Calculated properties

Q: What does HSE06 give for Mn_i (intralayer) in free-standing monolayer 2H-WSe2?
A: The thermodynamically stable charge state with the Fermi level at mid-gap is 0.00 e, the highest accessible stable charge state q is 1 e and the minimum stable charge state is -1 e.